Within ωB97X-D3(BJ), gaseous XeF3 (name: xenon trifluoride) is found to have a Hirshfeld charge q(Xe) of 0.71 e, a lowest net atomic charge on F from Hirshfeld population analysis of -0.26 e, a highest net charge on an individual fluorine atom from Hirshfeld population analysis of -0.19 e, a Hirshfeld spin on Xe of 0.29, a lowest Hirshfeld spin population on a single F atom of 0.03 and a highest Hirshfeld-partitioned spin population at a single F center of 0.66.